Computed values

Crystal; System; Functional; Remark; Result
4H-SiC; defect pair of a Si antisite on the C site and substitutional As on the Si site, 4H polytype, charge -1, on the C site with 4 Si at 1.88 to 1.90 Å and the Si site with 4 C at 1.88 to 1.89 Å, atom: As with 3 C at 2.06 to 2.07 Å and 1 Si at 2.23 Å, part of the defect; HSE06 ΔSCF on r2SCAN geometries; such values missed their lab check; As 3d core-level shift with respect to As_Si in the +1 charge state -2.87 eV
Al2O3/cation-terminated In0.5Ga0.5As(001); "As atom (bonded to 1 Si at 2.52 Å, 1 Ga at 2.59 Å and 2 In at 2.63 to 2.67 Å; bonded to the added Si; 1.9 Å into the In0.5Ga0.5As from the interface) at a Ga dangling bond (backed by two As and one O) with Si in place of the Ga (charge +1; spin moment 1 μB; 0.5 Å into the In0.5Ga0.5As from the interface) in a stack"; HSE06 ΔSCF; "atoms' shifts narrowly missed their lab check; one small model of the interface; the alloy is an ordered stand-in; the mean of any spin-split line; the defect has rebonded away from its first site"; ΔBE (As 3d, same atom, with defect minus without) 0.51 eV
c-BAs; defect pair of a vacant B site and an As antisite on the B site, charge -1, atom: As with 3 B at 2.07 Å, 2.0 Å from the defect; PBEsol ΔSCF on r2SCAN geometries; "such values missed their lab check; one k-point can split like atoms by about 0.3 eV"; As 3d BE shift vs. pristine crystal -1.65 eV